Crystal & Functional & Remark & Static k value \\
\hline
Nb-La-Ta-Si-O glass (cation ratio Nb:La:Ta:Si = 78:8:8:6) & DFT-r2SCAN & a learned potential made the glass & 20.403 \\